First-principles data

| Crystal | System | Functional | Remark | Result |
|---|---|---|---|---|
| gaseous CH3C(CH2)NC(CH3)NCCH2 | 10 Pa in 100 Pa of N2 | unimolecular rate theory on ωB97M(2)//PBE0-D3(BJ) | the same calculation in ωB97M-V missed its lab check on main-group rates; faster routes may be missing | decadic logarithm of the maximum total rate coefficient for single-step unimolecular decomposition in s⁻¹ at 100 °C -13.4; decadic logarithm of the maximum total rate coefficient for single-step unimolecular decomposition in s⁻¹ at 200 °C -6.4; decadic logarithm of the maximum total rate coefficient for single-step unimolecular decomposition in s⁻¹ at 300 °C -1.8; decadic logarithm of the maximum total rate coefficient for single-step unimolecular decomposition in s⁻¹ at 400 °C 1.4; temperature at which the upper bound on the total single-step unimolecular decomposition rate constant reaches 0.01 s⁻¹ 295 °C |
| gaseous SiF3N(CH3)2 | 10 Pa in 100 Pa of N2 | unimolecular rate theory on ωB97M-V//PBE0-D3(BJ) | this method missed its lab check on main-group rates | decadic logarithm of the maximum total rate coefficient for single-step unimolecular decomposition in s⁻¹ at 100 °C -32.4; decadic logarithm of the maximum total rate coefficient for single-step unimolecular decomposition in s⁻¹ at 200 °C -21.6; decadic logarithm of the maximum total rate coefficient for single-step unimolecular decomposition in s⁻¹ at 300 °C -14.4; decadic logarithm of the maximum total rate coefficient for single-step unimolecular decomposition in s⁻¹ at 400 °C -9.4; temperature at which the upper bound on the total single-step unimolecular decomposition rate constant reaches 0.01 s⁻¹ 635 °C |
| gaseous AlF3 | 10 Pa in 100 Pa of N2 | unimolecular rate theory on r2SCAN-D4//PBE0-D3(BJ) | the same calculation in ωB97M-V missed its lab check on main-group rates | decadic logarithm of the maximum total rate coefficient for single-step unimolecular decomposition in s⁻¹ at 100 °C -73.2; decadic logarithm of the maximum total rate coefficient for single-step unimolecular decomposition in s⁻¹ at 200 °C -54.9; decadic logarithm of the maximum total rate coefficient for single-step unimolecular decomposition in s⁻¹ at 300 °C -43.1; decadic logarithm of the maximum total rate coefficient for single-step unimolecular decomposition in s⁻¹ at 400 °C -34.8 |
| gaseous Al(C2H5)2(hfac) | 10 Pa in 100 Pa of N2, hfac: hexafluoroacetylacetonate | unimolecular rate theory on PBE0-D3(BJ) | the same calculation in ωB97M-V missed its lab check on main-group rates; faster routes may be missing | decadic logarithm of the maximum total rate coefficient for single-step unimolecular decomposition in s⁻¹ at 100 °C -11.1; decadic logarithm of the maximum total rate coefficient for single-step unimolecular decomposition in s⁻¹ at 200 °C -4.5; decadic logarithm of the maximum total rate coefficient for single-step unimolecular decomposition in s⁻¹ at 300 °C -0.2; decadic logarithm of the maximum total rate coefficient for single-step unimolecular decomposition in s⁻¹ at 400 °C 2.9; temperature at which the upper bound on the total single-step unimolecular decomposition rate constant reaches 0.01 s⁻¹ 255 °C |
| gaseous TaF5 | 10 Pa in 100 Pa of N2 | unimolecular rate theory on r2SCAN-D4//PBE0-D3(BJ) | the same calculation in ωB97M-V missed its lab check on main-group rates; faster routes may be missing | decadic logarithm of the maximum total rate coefficient for single-step unimolecular decomposition in s⁻¹ at 100 °C -65.1; decadic logarithm of the maximum total rate coefficient for single-step unimolecular decomposition in s⁻¹ at 200 °C -46.8; decadic logarithm of the maximum total rate coefficient for single-step unimolecular decomposition in s⁻¹ at 300 °C -35.5; decadic logarithm of the maximum total rate coefficient for single-step unimolecular decomposition in s⁻¹ at 400 °C -27.6 |
| gaseous CH3CHCHN(CH3)CH3 | 10 Pa in 100 Pa of N2 | unimolecular rate theory on r2SCAN-D4//PBE0-D3(BJ) | the same calculation in ωB97M-V missed its lab check on main-group rates; faster routes may be missing | decadic logarithm of the maximum total rate coefficient for single-step unimolecular decomposition in s⁻¹ at 100 °C -14.2; decadic logarithm of the maximum total rate coefficient for single-step unimolecular decomposition in s⁻¹ at 200 °C -7.2; decadic logarithm of the maximum total rate coefficient for single-step unimolecular decomposition in s⁻¹ at 300 °C -2.7; decadic logarithm of the maximum total rate coefficient for single-step unimolecular decomposition in s⁻¹ at 400 °C 0.5; temperature at which the upper bound on the total single-step unimolecular decomposition rate constant reaches 0.01 s⁻¹ 320 °C |
| gaseous Al(CH3CH(CH2)CH3)2(hfac) | 10 Pa in 100 Pa of N2, hfac: hexafluoroacetylacetonate | unimolecular rate theory on r2SCAN-D4//PBE0-D3(BJ) | the same calculation in ωB97M-V missed its lab check on main-group rates; faster routes may be missing | decadic logarithm of the maximum total rate coefficient for single-step unimolecular decomposition in s⁻¹ at 100 °C -8.8; decadic logarithm of the maximum total rate coefficient for single-step unimolecular decomposition in s⁻¹ at 200 °C -2.5; decadic logarithm of the maximum total rate coefficient for single-step unimolecular decomposition in s⁻¹ at 300 °C 1.6; decadic logarithm of the maximum total rate coefficient for single-step unimolecular decomposition in s⁻¹ at 400 °C 4.5; temperature at which the upper bound on the total single-step unimolecular decomposition rate constant reaches 0.01 s⁻¹ 210 °C |
| gaseous CH3NCNCH3 | 10 Pa in 100 Pa of N2 | unimolecular rate theory on r2SCAN-D4//PBE0-D3(BJ) | the same calculation in ωB97M-V missed its lab check on main-group rates; faster routes may be missing | decadic logarithm of the maximum total rate coefficient for single-step unimolecular decomposition in s⁻¹ at 100 °C -19.0; decadic logarithm of the maximum total rate coefficient for single-step unimolecular decomposition in s⁻¹ at 200 °C -11.1; decadic logarithm of the maximum total rate coefficient for single-step unimolecular decomposition in s⁻¹ at 300 °C -6.0; decadic logarithm of the maximum total rate coefficient for single-step unimolecular decomposition in s⁻¹ at 400 °C -2.6; temperature at which the upper bound on the total single-step unimolecular decomposition rate constant reaches 0.01 s⁻¹ 425 °C |
| gaseous WO2Br | 10 Pa in 100 Pa of N2 | unimolecular rate theory on ωB97M-V//PBE0-D3(BJ) | this method missed its lab check on main-group rates; spin-contaminated | decadic logarithm of the maximum total rate coefficient for single-step unimolecular decomposition in s⁻¹ at 100 °C -41.7; decadic logarithm of the maximum total rate coefficient for single-step unimolecular decomposition in s⁻¹ at 200 °C -30.2; decadic logarithm of the maximum total rate coefficient for single-step unimolecular decomposition in s⁻¹ at 300 °C -22.9; decadic logarithm of the maximum total rate coefficient for single-step unimolecular decomposition in s⁻¹ at 400 °C -17.7 |
| gaseous BCl3 | 10 Pa in 100 Pa of N2 | unimolecular rate theory on ωB97M(2)//PBE0-D3(BJ) | the same calculation in ωB97M-V missed its lab check on main-group rates | decadic logarithm of the maximum total rate coefficient for single-step unimolecular decomposition in s⁻¹ at 100 °C -55.4; decadic logarithm of the maximum total rate coefficient for single-step unimolecular decomposition in s⁻¹ at 200 °C -41.0; decadic logarithm of the maximum total rate coefficient for single-step unimolecular decomposition in s⁻¹ at 300 °C -31.6; decadic logarithm of the maximum total rate coefficient for single-step unimolecular decomposition in s⁻¹ at 400 °C -25.1 |
| gaseous CH3CCCCH | 10 Pa in 100 Pa of N2 | unimolecular rate theory on CCSD(T)//PBE0-D3(BJ) | the same calculation in ωB97M-V missed its lab check on main-group rates; faster routes may be missing | decadic logarithm of the maximum total rate coefficient for single-step unimolecular decomposition in s⁻¹ at 100 °C -35.1; decadic logarithm of the maximum total rate coefficient for single-step unimolecular decomposition in s⁻¹ at 200 °C -24.1; decadic logarithm of the maximum total rate coefficient for single-step unimolecular decomposition in s⁻¹ at 300 °C -16.8; decadic logarithm of the maximum total rate coefficient for single-step unimolecular decomposition in s⁻¹ at 400 °C -11.8; temperature at which the upper bound on the total single-step unimolecular decomposition rate constant reaches 0.01 s⁻¹ 740 °C |
| gaseous NiO | 10 Pa in 100 Pa of N2 | unimolecular rate theory on r2SCAN-D4//PBE0-D3(BJ) | the same calculation in ωB97M-V missed its lab check on main-group rates; a ground state's spin is unsure | decadic logarithm of the maximum total rate coefficient for single-step unimolecular decomposition in s⁻¹ at 100 °C -50.5; decadic logarithm of the maximum total rate coefficient for single-step unimolecular decomposition in s⁻¹ at 200 °C -38.4; decadic logarithm of the maximum total rate coefficient for single-step unimolecular decomposition in s⁻¹ at 300 °C -30.5; decadic logarithm of the maximum total rate coefficient for single-step unimolecular decomposition in s⁻¹ at 400 °C -25.0 |